Simulation summary

Crystal	Space group	Case	Theory	Remark	Result
Ru4Al3B2	P4/mmm	neutral B vacancy, 36-atom cell	DFT (r2SCAN)	-	electronic DOS in a window of about ±0.4 eV centered on the Fermi energy 0.385 states/eV per atom
La₆CO₅(010) surface	C2/m	10.9 Å film	HISS	-	electronic DOS in a window of about ±0.2 eV centered on the Fermi energy 0.494 states/eV per atom
HfZrMoGe₂	Cmmm	-	PET-OMat-S (machine-learned potential)	-	B0 151 GPa
InGa₂BAs₄	Cm	-	hybrid DFT (HSE06)	-	mean atomic volume 21.6 A^3/atom
Nb₃Te	Pm-3n	Se_{Te}, 25% Se	DFT (r2SCAN)	-	unit-cell edge length a 5.238 Å; mean dopant–neighbour distance over the 12 closest atoms 2.902 Å; lattice volume change on a per-atom basis -1.858 %
SiGe(001) surface	Pnnm	7.9 Å film, hydrogen-capped	DFT (r2SCAN)	-	VBM depth below vacuum 4.72 eV
CdHgZn₆Te₈	Cm	neutral Cdᵢ, 32-atom cell, from the pure elements	DFT (PBEsol)	-	E_form 0.81 eV
NbRhAl₂(110) surface	P4/mmm	6.2 Å film	DFT (PBEsol)	-	surface formation energy 2.15 J/m²
Ba3IrO6	C2/m	(010) surface, 6.0 Å film	DFT (PBEsol)	not the ground state	total magnetic moment per atom 0.30 μB/atom
La₃RuIn(10-10) surface	P6₃/mmc	19.5 Å film	hybrid DFT (HSE06)	doubtful: it includes the strain energy of another functional's geometry	surface formation energy 0.61 J/m²
Sc₆Zr₂Ag	-	film, in (10-10) orientation,, about 15 Å thick (on the ordered crystal's own axes), with Hf for the outermost Sc	HSEsol	-	electronic DOS in a window of about ±0.2 eV centered on the Fermi energy 1.084 states/eV per atom
high-pressure clinoenstatite (MgSiO₃)	-	C_{O} (4-fold site), 4.17% C	DFT (r2SCAN)	-	total spin magnetic moment of the cell 2 μB; maximum local spin moment 0.976 μB
TaW₂S₄Se₂	Cm	-	DFT (r2SCAN)	-	electronic DOS in a window of about ±0.2 eV centered on the Fermi energy 0.315 states/eV per atom
MgHgS2	Cm	-	DFT (LDA)	-	computed Eg 1.21 eV
Au₅Ag₅Sn₂	C2/m	In_{Sn}, 1 in 6	r2SCAN+rVV10	-	substitutional energy -0.38 eV
La₄ZnAl₂(10-11) surface	R-3m	13.4 Å film	HISS	-	electron work function 3.03 eV